Simulation summary

rhombohedral ScZr$_3$Cl$_4$ [R-3m, #166] by HSE06 => calculated band gap 0.43 eV
Ruddlesden–Popper Cs$_2$SnI$_2$Cl$_2$ by DD-RSH-CAM with spin-orbit coupling => calculated band gap 2.54 eV [experiment: optical gap = 2.62 eV (powder, diffuse reflectance)]